RPA@r2SCAN gives Co₂CuNiP₂ (space group P-4m2) a mixing enthalpy with respect to P4/nmm CoNiP and P4/nmm CoCuP of 7.813 meV per atom.